Simulation summary

[HSE06] CuO6Sr2W [I4/m, #87], (100)-oriented surface, 5.4 Å thick film: electron affinity (EA) = 3.9 eV
[HSE06] TiRhCoZn [F-43m], (110) surface, 4.2 Å film: density of electronic states g(E) within roughly 0.2 eV on either side of the Fermi level = 0.501 states/eV per atom